First-principles data

Within RPBE on r2SCAN geometries, Naᵢ migration in TaN (tantalum nitride) in P-62m (remark: not checked against measurements; may not be converged with the cell's size) is found to have a solution energy at the highest saddle (against bulk Na) of 10.99 eV.